Calculated properties

formula; symmetry; case; method; remark; result
monoclinic Ga2O3; -; defect pair of a Ca dopant on a Ga site and a Fe dopant on a Ga site, charge -1, spin 5/2, on the Ga site with 6 O at a mean 2.00 Å and the Ga site with 6 O at a mean 2.00 Å, about C1 symmetry, nucleus: O with 3 Ga at 1.85 to 2.11 Å and 1 Fe at 2.08 Å, 2.08 Å from the atom with the most spin; DD-PBE0 on HSE06 geometries; -; "¹⁷O A_iso -9.73 MHz; ¹⁷O dipolar hyperfine coupling T (A∥ = a_iso + 2T) -2.93 MHz; ¹⁷O CQ -2.87 MHz; spin density integrated over the atom's Voronoi cell 0.079 electrons"
alpha-Al2O3; R-3c; defect pair of a Ga dopant on an Al site and a Si dopant on an Al site, charge 0, spin 1/2, about C3 symmetry, nucleus: O with 1 Si at 1.81 Å and 2 Al at 1.83 to 1.88 Å, 2.36 Å from the atom with the most spin, mean of 3 alike; DFT-HSE06; this charge is never the stable one; "¹⁷O A_iso -45.7 MHz; ¹⁷O dipolar hyperfine coupling T (A∥ = a_iso + 2T) -5.03 MHz; ¹⁷O CQ 3.74 MHz; EFG asymmetry parameter η 0.85; spin density integrated over the atom's Voronoi cell 0.038 electrons; integrated s spin density inside the atomic PAW sphere 0.005 electrons"
baddeleyite-type HfO2; -; defect pair of a Ti dopant on a Hf site and a Zr dopant on a Hf site, charge +1, spin 1/2, about C1 symmetry, nucleus: O with 3 Hf at 2.03 to 2.19 Å, 2.76 Å from the atom with the most spin; r²SCAN on HSE06 geometries; in a test radical the isotropic part was over 25% off the all-electron value; "¹⁷O A_iso -9.86 MHz; ¹⁷O dipolar hyperfine coupling T (A∥ = a_iso + 2T) -9.27 MHz"
ordered Hf0.5Zr0.5O2; Pc; defect pair of a La dopant on a Zr site and a W dopant on a Hf site, polar orthorhombic phase, Hf and Zr in alternate (001) planes, charge -3, spin 1, about C1 symmetry, nucleus: O with 2 Zr at 2.14 to 2.22 Å, 1 W at 2.21 Å and 1 Hf at 2.24 Å, 2.21 Å from the atom with the most spin; r²SCAN on HSE06 geometries; in a test radical the isotropic part was over 25% off the all-electron value; "¹⁷O A_iso -7.25 MHz; ¹⁷O dipolar hyperfine coupling T (A∥ = a_iso + 2T) 1.90 MHz"
baddeleyite (ZrO2); -; Au dopant on a Zr site, charge 0, spin 1/2, about C1 symmetry, nucleus: O with 2 Zr at 2.08 to 2.12 Å and 1 O at 2.38 Å, with the most spin; PBEsol on HSE06 geometries; this charge is never the stable one; "¹⁷O A_iso -24.6 MHz; ¹⁷O dipolar hyperfine coupling T (A∥ = a_iso + 2T) -94.1 MHz; ¹⁷O CQ -9.97 MHz; spin density integrated over the atom's Voronoi cell 0.632 electrons"
MgO; Fm-3m; B on Mg's site next to a vacancy of O, charge 0, spin 1/2, about Cs symmetry, nucleus: O with 1 B at 1.50 Å and 5 Mg at 2.09 to 2.40 Å, 1.5 Å from the atom with the most spin, mean of 2 alike; DD-PBE0 on HSE06 geometries; -; "¹⁷O A_iso -18.4 MHz; ¹⁷O dipolar hyperfine coupling T (A∥ = a_iso + 2T) -6.50 MHz; ¹⁷O CQ -4.10 MHz; spin density integrated over the atom's Voronoi cell 0.025 electrons"